Calculated properties

We ran optB88-vdW on SnB$_{2}$O$_{3}$F$_{2}$ (#157) (remark: doubtful: it includes the strain energy of another functional's geometry) and found that its formation energy is -2.57 eV per atom.

When a neutral S vacancy (VS) in WTaSSe$_{3}$ (#164) (36-atom cell) is calculated with r²SCAN+rVV10, the mean outward shift of the defect site's first shell of neighbours is 0.011 Å and the largest shift of a host atom is 0.108 Å.